DFT results

crystal  symmetry  functional  remark  result  expt.
rhombohedral CrMnF6  R-3  r2SCAN  -  crystallographic density Dx 3.86 g/cm³; formation energy ΔEcp relative to the most competing phases 29 meV per atom; cohesive energy (E_coh) 4.44 eV/atom  -
tetragonal CrBaS2  P4/nmm  r2SCAN  -  net magnetization 0.00 μB per atom  -
Rb2Cu2TiSe4  P222  r2SCAN  -  net magnetization 0.00 μB per atom  -
LaTaN3  P21/c  r2SCANh  -  computed E_gap 1.41 eV  -
rhombohedral P (phosphorus)  R-3m  r2SCAN+rVV10  -  E_f 0.14 eV/atom  P (red): formation enthalpy = -18.4 kJ/mol (298 K)
tetragonal Ir4BaB4  P42/n  PBE  -  E_f -0.39 eV/atom  -
rhombohedral Co2Fe2Ge  R-3m  r2SCAN  -  net magnetization 1.72 μB per atom  -
orthorhombic CoMo2B2  Immm  r2SCAN  -  crystallographic density Dx 8.93 g/cm³; formation energy ΔEcp relative to the most competing phases -8 meV per atom; cohesive energy (E_coh) 6.13 eV/atom; DOS(EF) 0.52 per eV per atom  -
hexagonal WCl3 (tungsten(III) chloride)  P63/mcm  r2SCAN+U  -  net magnetization 0.00 μB per atom  -
EuAuGe  Imm2  r2SCAN  -  crystallographic density Dx 10.48 g/cm³; formation energy ΔEcp relative to the most competing phases -22 meV per atom; cohesive energy (E_coh) 3.97 eV/atom; DOS(EF) 0.45 per eV per atom  -
double perovskite strontium yttrium niobate  -  r2SCAN  -  crystallographic density Dx 5.34 g/cm³; formation energy ΔEcp relative to the most competing phases -34 meV per atom; cohesive energy (E_coh) 6.51 eV/atom  -
monoclinic Ti8ScCl18  P2/m  r2SCAN+U+rVV10  the magnetic order is undecided  maximum local magnetic moment 1.82 μB; Js 0.08 T  -